Simulation summary

magnesium cadmium sulfide (MgCdS2) (space group I-42d, #122) by r2SCAN meta-GGA → D_calc 3.480 g cm⁻³, mean nearest-neighbour distance 2.473 Å, a 5.763 Å, c 11.54 Å, average nearest-neighbor distance around Cd (CN = 4) 2.547 Å
Zn-Cu-Ga-Al compound ZnCuGaAl (space group Cmme, #67) by r2SCAN meta-GGA → D_calc 6.522 g cm⁻³, mean nearest-neighbour distance 2.599 Å, a 5.723 Å, b 7.586 Å, c 5.293 Å, ⟨dNN⟩ (Zn site, 14-fold coordination) 2.883 Å